Calculated properties

r2SCAN+rVV10 predicts that Sr2BiBr (space group R-3m) has a calculated density of 5.21 g/cm³ and a cohesive energy (E_coh) of 3.57 eV per atom.
Experiment gives Cr3Si (Pm-3n) a density of 6.52 g/cm³ (A15, pycnometric). PBEsol gives A15 trichromium silicide a calculated density of 6.87 g/cm³ and an electronic DOS g(EF) of 0.65 per eV per atom.
r2SCAN predicts that Nb4NiGe (space group P4/mcc) has a calculated density of 8.52 g/cm³, a ΔE vs. competing phases of 38 meV atom⁻¹, a cohesive energy (E_coh) of 6.01 eV per atom and an electronic DOS g(EF) of 0.89 per eV per atom.
r2SCAN predicts that Cs2LiLuI6 (space group Fm-3m) has a calculated density of 4.73 g/cm³, a ΔE vs. competing phases of 10 meV atom⁻¹ and a cohesive energy (E_coh) of 3.12 eV per atom.
r2SCAN+rVV10 gives TaCu2AgS4 (space group P-42m, No. 111) a calculated density of 5.07 g/cm³, a ΔE vs. competing phases of 8 meV atom⁻¹ and a cohesive energy (E_coh) of 4.66 eV per atom.
r2SCAN+rVV10 predicts that half-Heusler yttrium platinum antimonide has a calculated density of 9.55 g/cm³, a ΔE vs. competing phases of -163 meV atom⁻¹ and a cohesive energy (E_coh) of 5.76 eV per atom.
In the lab, FeP2 (Pnnm) shows a density of 5.12 g/cm³ (X-ray). r2SCAN predicts that marcasite-type FeP2 (space group Pnnm) has a calculated density of 5.18 g/cm³, a ΔE vs. competing phases of -37 meV atom⁻¹ and a cohesive energy (E_coh) of 4.25 eV per atom.
r2SCAN predicts that InPt5Si (space group P4/mmm, No. 123) has a calculated density of 16.69 g/cm³, a ΔE vs. competing phases of -5 meV atom⁻¹, a cohesive energy (E_coh) of 5.67 eV per atom and an electronic DOS g(EF) of 0.42 per eV per atom.
r2SCAN+rVV10 gives caesium hexafluorohafnate (Cs2HfF6) (space group P-3m1, No. 164) a calculated density of 5.48 g/cm³, a ΔE vs. competing phases of -40 meV atom⁻¹ and a cohesive energy (E_coh) of 5.27 eV per atom.
Experiment gives OsAs2 (Pnnm) a density of 11.191 g/cm³ (loellingite). r2SCAN gives omeiite (OsAs2) a calculated density of 11.04 g/cm³, a ΔE vs. competing phases of -184 meV atom⁻¹ and a cohesive energy (E_coh) of 4.90 eV per atom.
r2SCAN gives Na2ZnC2O6 (space group R-3m, No. 166) a calculated density of 3.29 g/cm³, a ΔE vs. competing phases of 31 meV atom⁻¹ and a cohesive energy (E_coh) of 4.97 eV per atom.
r2SCAN predicts that L10 HgPt has a calculated density of 18.67 g/cm³, a ΔE vs. competing phases of 84 meV atom⁻¹, a cohesive energy (E_coh) of 3.08 eV per atom and an electronic DOS g(EF) of 0.24 per eV per atom.
r2SCAN+rVV10 predicts that AsTe (space group Fm-3m, No. 225) has a calculated density of 6.63 g/cm³, a ΔE vs. competing phases of 125 meV atom⁻¹, a cohesive energy (E_coh) of 2.66 eV per atom and an electronic DOS g(EF) of 0.48 per eV per atom.
r2SCAN predicts that TlLiCs2F6 (space group Fm-3m, No. 225) has a calculated density of 5.83 g/cm³, a ΔE vs. competing phases of 19 meV atom⁻¹ and a cohesive energy (E_coh) of 3.71 eV per atom.
r2SCAN predicts that YbNiH3 (space group Pm-3m) has a calculated density of 9.22 g/cm³, a ΔE vs. competing phases of 15 meV atom⁻¹, a cohesive energy (E_coh) of 3.28 eV per atom and an electronic DOS g(EF) of 0.41 per eV per atom.
r2SCAN+D4 predicts that yttrium oxide bromide (YOBr) (space group P4/nmm, No. 129) has a calculated density of 5.00 g/cm³ and a ΔE vs. competing phases of -98 meV atom⁻¹.
r2SCAN predicts that MgLi2SiS4 (space group Pmn21, No. 31) has a calculated density of 2.00 g/cm³, a ΔE vs. competing phases of -4 meV atom⁻¹ and a cohesive energy (E_coh) of 4.01 eV per atom.
r2SCAN gives CoCs3F6 (space group Fm-3m, No. 225) a calculated density of 4.77 g/cm³, a ΔE vs. competing phases of -21 meV atom⁻¹ and a cohesive energy (E_coh) of 3.94 eV per atom.
r2SCAN predicts that NbLaBa2O6 (space group C2/m, No. 12) has a calculated density of 6.18 g/cm³, a ΔE vs. competing phases of -17 meV atom⁻¹ and a cohesive energy (E_coh) of 6.43 eV per atom.
r2SCAN+rVV10 predicts that ZnK4P2 (space group R-3m, No. 166) has a calculated density of 2.01 g/cm³, a ΔE vs. competing phases of -60 meV atom⁻¹ and a cohesive energy (E_coh) of 2.30 eV per atom.